Calculated properties

We ran ωB97M-V//ωB97X-D3(BJ) on the gas-phase dissociation CrCl3 → CrCl2 + Cl (remark: not checked against measurements) and found that its bond dissociation energy at 0 K is 2.83 eV.